* WO3 (amorphous), one Ar atom, static, min.-energy site, 1 cell, d(center–nearest atom) = 3.17 Å in pristine glass, min. contact d(Ar···O) = 3.24 Å: r2SCAN+rVV10 (remark: a learned potential made the glass; its cells are open ones, with large voids) highest harmonic normal-mode frequency of the gas species with the glass network fixed 70 cm⁻¹, harmonic vibrational frequency of the guest's 2nd highest mode with the glass atoms frozen 50 cm⁻¹, guest harm. vib. freq. (3rd highest, glass fixed) 30 cm⁻¹
* TiSi2 (Fddd), randomly distributed substitutional Mo on Ti sites, defect-to-lattice-site ratio 2.9:100, corresponding to 9% of the titanium positions: r2SCAN on PBEsol geometries density of states at the Fermi level 0.28 states/(eV atom)
* B1 CaO with 2 substitutional Zn on the Ca sublattice per 16-formula-unit supercell, one quasi-random cell, stress-free, space group Fmm2: r2SCAN+rVV10 (remark: not checked against measurements) effective number of nearest neighbors around Ca 6, maximum atomic displacement of Ca relative to its ideal position 0.05 angstrom, maximum atomic displacement of O relative to its ideal position 0.13 angstrom
* bare p(2×2)-reconstructed Si0.5Ge0.5(100) with buckled dimers, etch step F2(g) → F (on 1 Ge) + F (on 1 Si) (F2 breaking its F-F bond), A_cell = 1.22 nm²: r2SCAN+rVV10 (remark: not checked against measurements; one random arrangement of the alloy) product energy relative to the separated reactants -8.33 eV
* interstitial germanium near the interface of a HfO2/SiO2 stack on Si0.75Ge0.25(001) strained to the Si lattice, 7.0 Å into the Si0.75Ge0.25 from interface 4, the lower (001) face of Si0.75Ge0.25 against SiO2, bonded to 2 Ge + 4 Si at charge +2, bonded to 3 Si at charge -2: HISS (remark: one site in one model; not converged with the cell's size; the same calculation in HSE06 missed its lab check) effective correlation energy U for defect charge q = -1 0.26 eV
* selenium-doped BAs (F-43m) with a dopant concentration of 5.7×10²⁰ atoms/cm³ (1.56% of the arsenic replaced), neutral dopants in a periodic supercell, undoped r2SCAN lattice parameters, without SOC: r2SCAN (remark: the same calculation in HSE06 missed its lab check) m*_opt (undoped host, rigid bands, same electron concentration) 0.330 mₑ, ħω_p (unscreened, undoped host in the RBA, equal electron density) 1.54 eV
* amorphous Ta2O5 sandwiched between TiN(001) electrodes with 5.2 additional O atoms/nm², interstitial O (1.8 Å into the amorphous Ta2O5 from the electrode's outer plane; nearest its centre are O at 0.0 Å, Ti at 1.8 Å and Ti at 1.9 Å) in a stack: PBEsol on r2SCAN geometries (remark: atoms' shifts narrowly missed their lab check; one small model of the interface; includes a wider rearrangement of the stack) defect-induced N 1s core-level binding-energy shift without final-state effects, for an individual atom 2.5 Å from the defect centre -0.17 eV, defect-induced N 1s core-level binding-energy shift without final-state effects, for an individual atom 2.6 Å from the defect centre -0.14 eV, defect-induced O 1s core-level binding-energy shift without final-state effects, for an individual atom 2.8 Å from the defect centre -0.07 eV, initial-state contribution to the defect-induced O 1s binding-energy shift ΔEB of an individual atom 2.9 Å from the defect center (algebraically lower of 2 distinct shifts at that distance) 0.02 eV, initial-state ΔBE(O 1s) due to the defect (single atom, higher ΔBE of 2 site types 2.9 Å from defect center) 0.20 eV, defect-induced O 1s core-level binding-energy shift without final-state effects, for an individual atom 3.0 Å from the defect centre -0.09 eV
* HfC (Fm-3m), interstitial Cd (Cd_i) diffusion: RPBE on r2SCAN geometries (remark: not checked against measurements) activation energy for migration in three dimensions 2.85 eV, highest saddle-point energy along the Cd diffusion path relative to bulk Cd 11.95 eV, true interstitial energy above the ground-state configuration on a host lattice site 1.61 eV, Em for the direct interstitial mechanism, solute never residing on a host site 1.24 eV
* initially adsorbate-free Cu(110) slab with Cl added at an areal density of 11.2 nm⁻², recoil ejection of Cu from the surface, outward normal recoil of Cu (3 Cu-Cu, 3 Cu-Cl surface bonds, depth 0.84 Å below the top atom), cell area 0.72 nm², 0 K: RPBE on r2SCAN geometries (remark: the same calculation in r2SCAN missed its lab check on differences between elements' cohesive energies) energy to remove a neutral Cu atom to infinity without relaxation 3.89 eV
* the reaction N2O* → NO* + N* on Rh(111) precovered with 6.0 Cl per nm², 1.01 nm² cell: harmonic transition-state theory on rev-vdW-DF2 (remark: this method missed its lab check on clean surfaces' barriers; the barrier may be too high, as the path starts above the reactants' lowest state) log10 of the forward rate constant in s⁻¹ at 200 °C 5.6, log10 of the forward rate constant in s⁻¹ at 300 °C 6.7, log10 of the forward rate constant in s⁻¹ at 400 °C 7.5, log10 of the site-normalized backward rate constant in s⁻¹ at unit coverages, 300 °C -0.7, decadic logarithm of the reactive sticking coefficient at 300 °C in the absence of blocking by the layer -4.4
* isolated slab with 8 metal-atom layers built from bulk ferroelectric Pca21 Hf0.5Zr0.5O2 in the (101) orientation, polar c axis, layer-by-layer Hf/Zr ordering, 2 adsorbed H2O per face per 37 Å² surface unit cell: r2SCAN+rVV10 (remark: not checked against measurements; includes the effect of the field from its faces' net charge; it may have no barrier to the lower form; only metastable) relative energy (vs. this slab's lowest-energy structure found) 110 meV per cation
* amorphous mixed oxide of indium, gallium and zinc in the atomic proportions 1:3:6, O atom (bonded to 1 In, 1 Ga and 1 Zn; 4.00 Å from the defect) at an O vacancy holding two H (charge 0; as two H on metals; the missing O was bonded to 1 Ga and 3 Zn; nearest metals Ga at 1.6 Å, Zn at 2.1 Å, Zn at 2.2 Å, Zn at 2.7 Å and Zn at 3.4 Å): r2SCAN (remark: not checked against measurements; a learned potential made the glass; with the core hole its sign may differ) O 1s XPS binding energy shift (initial-state approximation) referenced to the mean of all O sites in the defect-free film -0.20 eV, O 1s BE shift (initial state only, same atom, defective minus pristine) -0.05 eV